First-principles data

With rev-vdW-DF2//r2SCAN+rVV10, we obtain for the reaction HfCl4 → HfCl3* + Cl* at a full inhibitor layer of 1,3-diisopropylimidazol-2-ylidene (bound by IiPr → IiPr*; 1.3 per nm²) on Cu (111), bare (cell footprint 1.48 nm²) (remark: not checked against measurements; the top may be a constrained point on the way into the layer) a transition-state level, with the zero of energy at the separated reactants of -0.11 eV and a transition-state destabilization by the inhibitor (positive if raised), inhibited minus uninhibited surface at their respective best sites of 0.52 eV.
With r2SCAN+rVV10, we obtain for the reaction N-H* + Hf(NMe2)4 → N-Hf(NMe2)3* + HNMe2 (Hf(NMe2)4 = tetrakis(dimethylamido)hafnium) on aminated m-HfO2(001) with 3.8 bridging NH2/nm² and 3.8 bridging OH/nm² (cell footprint 1.06 nm²) (remark: this method missed its lab check on barriers; the slab has a lower form) a transition-state level, with the zero of energy at the separated reactants of -0.94 eV.